Simulation summary

formula; space group; case; measured; functional; result
CdZrO₃; Pnma, orthorhombic; -; -; DFT (PBEsol); "theoretical density 6.677 g/cm³; mean nearest-neighbour distance 2.127 Å; unit cell dimension a 5.674 Å; unit-cell edge length b 8.011 Å; cell parameter along the c axis 5.507 Å; average of the 8 shortest interatomic distances from the Cd site 2.528 Å"
Al₃BAs₄; R3m, rhombohedral; -; -; hybrid DFT (HSE06); "theoretical density 3.948 g/cm³; mean nearest-neighbour distance 2.310 Å; unit cell dimension a 3.859 Å; cell parameter along the c axis 38.30 Å; average distance from the As site to its first coordination shell 2.369 Å"
ZrRuMnAl; F4̄3m, cubic; -1.6% uniaxial strain along [001]; -; DFT (PBEsol); "theoretical density 7.755 g/cm³; mean nearest-neighbour distance 2.672 Å; shortest Al nearest-neighbour distance 2.672 Å; maximum first-shell Al–neighbour separation r_max 2.672 Å; average Poisson strain 0.554 %"
W₃Si₅C₈; P3m1, trigonal; -; -; DFT (r2SCAN); "theoretical density 7.221 g/cm³; mean nearest-neighbour distance 1.917 Å; unit cell dimension a 3.096 Å; cell parameter along the c axis 21.83 Å; average of the 4 shortest interatomic distances from the W site 2.054 Å"
AgAu3Bi4O8; R-3m; -; -; hybrid DFT (HSE06); "theoretical density 9.388 g/cm³; mean nearest-neighbour distance 2.112 Å; unit cell dimension a 7.417 Å; cell parameter along the c axis 18.52 Å; average of the 6 shortest interatomic distances from the Bi site 2.390 Å"
PuSi3; P4/mmm; -; -; DFT (PBEsol); "theoretical density 8.660 g/cm³; mean nearest-neighbour distance 2.802 Å; unit cell dimension a 4.009 Å; cell parameter along the c axis 3.916 Å; average of the 12 shortest interatomic distances from the Si site 2.813 Å"
Al₃SiCP₂N; Pm, monoclinic; -; -; DFT (r2SCAN); "theoretical density 2.797 g/cm³; mean nearest-neighbour distance 2.015 Å; unit cell dimension a 5.696 Å; unit-cell edge length b 3.382 Å; cell parameter along the c axis 6.073 Å; conventional unit cell angle β 90.02 deg"
GeH₈; I4̄m2, tetragonal; at 1 GPa; -; HSE06+D3; "theoretical density 1.443 g/cm³; mean nearest-neighbour distance 1.177 Å; average of the 4 shortest interatomic distances from the Ge site 1.522 Å"
PdNi₆Si₄; P3m1, trigonal; -; -; DFT (r2SCAN); "theoretical density 7.193 g/cm³; mean nearest-neighbour distance 2.307 Å; unit cell dimension a 3.845 Å; cell parameter along the c axis 10.29 Å; average distance from the Si site to its first coordination shell 2.453 Å"
NbIr₂; Cmcm, orthorhombic; -; -; DFT (r2SCAN); "theoretical density 17.32 g/cm³; mean nearest-neighbour distance 2.735 Å; unit cell dimension a 2.828 Å; unit-cell edge length b 14.48 Å; cell parameter along the c axis 4.472 Å; average of the 12 shortest interatomic distances from the Nb site 2.785 Å"
Pd2HfGe2; I4/mmm; -; -; DFT (r2SCAN); "theoretical density 10.65 g/cm³; mean nearest-neighbour distance 2.539 Å; unit cell dimension a 3.972 Å; cell parameter along the c axis 10.61 Å; average of the 4 shortest interatomic distances from the Pd site 2.475 Å"
SnI₂; Pnma, orthorhombic; -; SnI2 (C2/m): density 5.285 g/cm³; r²SCAN+rVV10; "theoretical density 5.201 g/cm³; mean nearest-neighbour distance 3.019 Å; unit cell dimension a 8.540 Å; unit-cell edge length b 4.399 Å; cell parameter along the c axis 12.66 Å; average distance from the I site to its first coordination shell 3.061 Å"
Hf₃TiTe₈; C2/m, monoclinic; -; -; rev-vdW-DF2; "theoretical density 7.663 g/cm³; mean nearest-neighbour distance 2.844 Å; unit cell dimension a 27.37 Å; unit-cell edge length b 3.888 Å; cell parameter along the c axis 6.740 Å; conventional unit cell angle β 104.2 deg"
CdPI; Cmcm, orthorhombic; -; -; rVV10; "theoretical density 4.714 g/cm³; mean nearest-neighbour distance 2.592 Å; unit cell dimension a 4.306 Å; unit-cell edge length b 22.27 Å; cell parameter along the c axis 3.970 Å; average of the 4 shortest interatomic distances from the P site 2.472 Å"
Zn₅CdS₂Se₄; P1, triclinic; -; -; DFT (r2SCAN); "theoretical density 5.025 g/cm³; mean nearest-neighbour distance 2.392 Å; unit cell dimension a 6.911 Å; unit-cell edge length b 6.912 Å; cell parameter along the c axis 6.931 Å; average of the 4 shortest interatomic distances from the Zn site 2.423 Å"
TaNb₃As₄; P2₁/m, monoclinic; at 3 GPa; -; DFT (PBEsol); "theoretical density 9.152 g/cm³; mean nearest-neighbour distance 2.534 Å; average of the 6 shortest interatomic distances from the As site 2.704 Å"
Y₂NiGa; P4/mmm, tetragonal; -; -; DFT (r2SCAN); "theoretical density 6.047 g/cm³; mean nearest-neighbour distance 2.977 Å; unit cell dimension a 3.445 Å; cell parameter along the c axis 7.085 Å; average of the 14 shortest interatomic distances from the Y site 3.212 Å"
Ta₃WAs₄; P1̄, triclinic; -; -; DFT (r2SCAN); "theoretical density 12.20 g/cm³; mean nearest-neighbour distance 2.558 Å; unit cell dimension a 7.021 Å; unit-cell edge length b 7.123 Å; cell parameter along the c axis 7.305 Å"
Y₃RuPb₃Ge₂; P6̄2m, hexagonal; -; -; DFT (r2SCAN); "theoretical density 8.798 g/cm³; mean nearest-neighbour distance 2.940 Å; unit cell dimension a 7.647 Å; cell parameter along the c axis 4.229 Å; average of the 6 shortest interatomic distances from the Pb site 3.010 Å"
Sr₆TaO₈; Fm3̄m, cubic; -2% biaxial strain in the (001) plane; -; DFT (r2SCAN); "theoretical density 5.373 g/cm³; mean nearest-neighbour distance 2.280 Å; shortest O nearest-neighbour distance 2.014 Å; maximum first-shell O–neighbour separation r_max 2.582 Å; εzz (z normal to the (001) plane) 1.289 %"
AlInTeS₅; P1, triclinic; -; -; DFT (PBEsol); "theoretical density 3.537 g/cm³; mean nearest-neighbour distance 2.329 Å; unit cell dimension a 6.378 Å; unit-cell edge length b 6.442 Å; cell parameter along the c axis 6.474 Å; average of the 4 shortest interatomic distances from the Al site 2.310 Å"
MnFe₅Ga₄; P4/mmm, tetragonal; -; -; DFT (PBEsol); "theoretical density 8.935 g/cm³; mean nearest-neighbour distance 2.447 Å; unit cell dimension a 2.829 Å; cell parameter along the c axis 14.23 Å; average of the 8 shortest interatomic distances from the Ga site 2.469 Å"
NaLiNb₂S₄; P3̄m1, trigonal; -; -; hybrid DFT (HSE06); "theoretical density 4.303 g/cm³; mean nearest-neighbour distance 2.534 Å; unit cell dimension a 3.367 Å; cell parameter along the c axis 13.52 Å; average of the 6 shortest interatomic distances from the Nb site 2.488 Å"
Sc₂CoAlO₆; R3, rhombohedral; -; -; DFT (r2SCAN); "theoretical density 4.610 g/cm³; mean nearest-neighbour distance 1.928 Å; unit cell dimension a 5.082 Å; cell parameter along the c axis 13.13 Å; average of the 6 shortest interatomic distances from the Co site 1.934 Å"
NbMnAl; P63/mmc; -; -; DFT (PBEsol); "theoretical density 6.606 g/cm³; mean nearest-neighbour distance 2.567 Å; unit cell dimension a 4.392 Å; cell parameter along the c axis 5.262 Å; average of the 11 shortest interatomic distances from the Al site 2.728 Å"
CuY; Pm3̄m, cubic; -; a = 3.476 Å (CsCl type, 298 K); DFT (PBEsol); "theoretical density 6.308 g/cm³; mean nearest-neighbour distance 2.965 Å; unit cell dimension a 3.424 Å; average of the 8 shortest interatomic distances from the Cu site 2.965 Å"
Zr₃AlP; Cmcm, orthorhombic; -; -; DFT (PBEsol); "theoretical density 5.506 g/cm³; mean nearest-neighbour distance 2.573 Å; unit cell dimension a 3.658 Å; unit-cell edge length b 11.38 Å; cell parameter along the c axis 9.609 Å; average of the 8 shortest interatomic distances from the Al site 2.948 Å"
Mn₂CoAl; F4̄3m, cubic; -1.5% biaxial strain in the (110) plane; -; DFT (r2SCAN); "theoretical density 6.438 g/cm³; mean nearest-neighbour distance 2.514 Å; shortest Al nearest-neighbour distance 2.510 Å; maximum first-shell Al–neighbour separation r_max 2.571 Å; εzz (z normal to the (110) plane) 1.032 %"
CdAu₄As₂; R3̄m, rhombohedral; -; -; DFT (PBEsol); "theoretical density 13.58 g/cm³; mean nearest-neighbour distance 2.674 Å; unit cell dimension a 4.639 Å; cell parameter along the c axis 20.67 Å; average of the 14 shortest interatomic distances from the Au site 3.087 Å"
TiCoGeSi; Pmn2₁, orthorhombic; -; -; DFT (r2SCAN); "theoretical density 6.434 g/cm³; mean nearest-neighbour distance 2.399 Å; unit cell dimension a 3.786 Å; unit-cell edge length b 5.705 Å; cell parameter along the c axis 4.959 Å; average of the 11 shortest interatomic distances from the Co site 2.646 Å"
SmTi₂AlN; P4/mmm, tetragonal; -; -; DFT (PBEsol); "theoretical density 5.810 g/cm³; mean nearest-neighbour distance 2.315 Å; unit cell dimension a 4.179 Å; cell parameter along the c axis 4.698 Å; average of the 2 shortest interatomic distances from the Ti site 2.090 Å"
Cs₂K₂CdAsP; R3̄m, rhombohedral; R-3m order with 100% unlike pairs; -; hybrid DFT (HSE06); "theoretical density 3.115 g/cm³; mean nearest-neighbour distance 3.091 Å; unit cell dimension a 5.916 Å; cell parameter along the c axis 59.36 Å"